Computed values

Compound	Symmetry	Functional	Average volume per atom [A^3/atom]
Al2ScLuO6	R3, no. 146	r²SCAN	9.9
GaIn3As3Sb	Cm, no. 8	GGA-PBEsol	28.3